Computed values

[LAK] ordered Mg0.6Hg0.4Se (I-4m2) (remark: doubtful: it includes the strain energy of another functional's geometry): formation enthalpy = -0.86 eV per atom
[r2SCAN+SOC] Ta8Ru3Zn (P4/mmm): average volume per atom = 16.5 A^3/atom
[DFT-PBEsol] InGa3SbAs3 (P1): average volume per atom = 25.4 A^3/atom
[MACE-MPA-0 (machine-learned potential)] ZrSnSSe3, 2D sheet, εyy = +2%, other strain components zero, y in-plane and ⊥ shortest lattice vector: strain energy = 2.490 meV atom⁻¹, uniaxial stress (tension positive) = 0.916 N/m
[r2SCAN+D3(BJ)] BaIn2O4 (I4/mmm), on the lattice of SrIn2O4: mh* (harmonic average over directions) = 1.372 m_e, G_VRH = 50.85 GPa, E_Hill = 138.4 GPa, C11 = 254.5 GPa, C12 = 87.00 GPa
[hybrid DFT (HSE06)] HgGaSbS (R3m): formation enthalpy = -0.30 eV per atom
[mBJ] ScAl3N4 (R3m) (remark: doubtful): mh* (harmonic average over directions) = 1.121 m_e
[DFT (LDA)] In2Ga5Bi7 (R3m): density of states within about 0.4 eV of the Fermi energy = 0.145 states/eV per atom